DFT results

* gaseous BMe(NMe2), name: (dimethylamido)(methyl)boron: B2GP-PLYP-D3(BJ)//ωB97X-D3(BJ) (remark: not checked against measurements; more diffuse functions might bind the anion more; the ion is at best metastable) adiabatic electron affinity -0.20 eV, vertical electron detachment energy of the anion 0.01 eV
* adsorbed CHCHCHCCH on the Si-terminated (011) facet of IrSi (axes chosen so that b < a < c): rev-vdW-DF2 shortest C-Si distance (adsorbate C, surface Si) 1.88 Å, shortest C-Ir distance (adsorbate C, surface Ir) 2.04 Å, C–H bond length in the adsorbate 1.10 Å, d_max(C-C) within the adsorbate 1.45 Å